First-principles data

AuScS2 (R-3m); GGA-PBEsol; volume: 22.0 Å³ per atom
Cu2AlGaI8 (C2); Hartree-Fock; volume: 51.1 Å³ per atom
KCu4S3 (P4/mmm); GGA-PBEsol (remark: doubtful: the average over energy may be far from the value at the Fermi level itself, and can even change the other way); density of states within about 0.2 eV of the Fermi level: 0.461 states/eV per atom
SbN9 (R-3), under 2 GPa pressure; G0W0+BSE; binding energy of the lowest direct exciton: 0.811 eV; refractive index at 589 nm with excitons: 2.153
Ti6ZnSi (Pm-3); BEEF-vdW; density of states within about 0.2 eV of the Fermi level: 1.211 states/eV per atom
Ga7NP6 (I-4m2); HSE (remark: without LO-TO splitting); highest zone-center phonon frequency: 481 cm⁻¹
Zn2SSe (I-42d); BLYP (remark: doubtful: the differences between the cells may be largely numerical noise or rounding; without LO-TO splitting); highest zone-center phonon frequency: 301 cm⁻¹
NiCu2Zn (Fm-3m); GGA-PBEsol; density of states within about 0.2 eV of the Fermi level: 0.432 states/eV per atom; mean Fermi velocity: 7.354 10⁵ m/s; Drude plasma energy (mean over directions): 7.514 eV; resistivity times mean free path, ρλ (mean over directions): 6.642 10⁻¹⁶ Ω m²
MnCo5 (P-62m); PBEsol+DMFT; calculated band gap: 0.00 eV
MgPt3Ag2 (P-3m1); HSE; calculated band gap: 0.00 eV
PbH4 (C2/c), under 8 GPa pressure; r²SCAN+rVV10; density: 7.967 g/cm³; mean distance to the nearest neighbour: 1.560 Å; mean distance from the Pb site to its 4 nearest neighbours: 2.259 Å
Ti2Pd2GeSi (R3m), (0001) in-plane biaxial strain of -1.2%; GGA-PBEsol; lowest optical phonon at the zone centre (negative if imaginary): 67.74 cm⁻¹